Computed values

| Compound | System | Method | Remark | Impurity segregation energy from substitutional solution in bulk iridium, energetically most favourable site (negative if bound) [eV] |
|---|---|---|---|---|
| fcc Ir Σ11 (113)[1-10] symmetric tilt grain boundary containing Ge solute | area per solute atom of 0.86 nm² | r²SCAN | this method missed its lab check | -0.57 |